Calculated properties

| formula | symmetry | case | functional | result |
|---|---|---|---|---|
| C4H12CuN2O4 | P2_1/c, #14 | - | PBEsol+U+SOC | theoretical energy gap 2.04 eV |
| ScPt6Zn | P4/mmm | - | HSEsol | compression modulus 248 GPa |
| CaHfN2 | I41/amd | on the lattice of CaTiN2 | r²SCAN | average nearest-neighbor distance 2.156 angstrom; average distance from the Hf site to its 6 nearest neighbors 2.226 angstrom |
| Fe2NiPt | P4/mmm, #123 | - | GGA-PBEsol | volume 12.1 Å3/atom |